First-principles data

When the (100) surface plane of Hf6CN5 [C2/m] (slab thickness = 6.8 Å) is calculated with PBEsol, the work function φ is 2.27 eV.

When the (101) surface of IrIn2 [I4/mcm] (12.8 Å film) is calculated with HSEsol, the work function φ is 4.52 eV.

When the (110) surface plane of Ag3Cu2 [I4/mmm] (slab thickness = 7.9 Å) is calculated with PBEsol, the work function φ is 4.48 eV.

When the (100) surface of Nb5Co [Cmmm] (9.1 Å film) is calculated with LDA, the work function φ is 4.19 eV.

When the (001) surface of LaRhGe [C2/m] (10.4 Å film) is calculated with HSE06, the work function φ is 2.53 eV.

We ran rev-vdW-DF2 on the (100) surface plane of Pt7SnSb2 [I4/mmm] (slab thickness = 7.9 Å) and found that its work function φ is 4.85 eV.

We ran r2SCAN+SOC on the (100) surface plane of CaIrSn3 [I4mm] (slab thickness = 9.5 Å) and found that its work function φ is 4.10 eV.

We ran optB88-vdW on a film, in (10-10) orientation, of Ca2MgIn6 (≈11-Å-thick layer with the outermost In substituted by Tl, indices in the ordered crystal's lattice basis) and found that its work function φ is 3.61 eV.

When the (001) surface plane of anticotunnite Mg2Si (slab thickness = 8.0 Å) is calculated with r2SCAN, the work function φ is 3.44 eV.

We ran r2SCAN on the (0001) surface plane of CuZnAs [P-3m1] (slab thickness = 21.6 Å) and found that its work function φ is 5.30 eV.

We ran BEEF-vdW on the (100) surface plane of Ti2Ni [I4/mcm] (slab thickness = 11.9 Å) and found that its work function φ is 3.46 eV.

When the (001) surface plane of YRuSn2 [Cmcm] (slab thickness = 7.4 Å) is calculated with MS0, the work function φ is 4.04 eV.

When the (110) surface of Pt4NiAg [P4/mmm] (5.8 Å film) is calculated with r2SCAN (remark: doubtful), the work function φ is 5.27 eV.

We ran SCAN+rVV10 on the (101) surface plane of Ta4FePt [P4/mcc] (slab thickness = 7.9 Å) and found that its work function φ is 4.48 eV.

We ran PBEsol on the (10-11) surface of PrAl2Si2 [P-3m1] (6.4 Å film) and found that its work function φ is 3.68 eV.

When the (11-20) surface plane of InBi [P-6m2] (slab thickness = 12.0 Å) is calculated with AM05, the work function φ is 3.61 eV.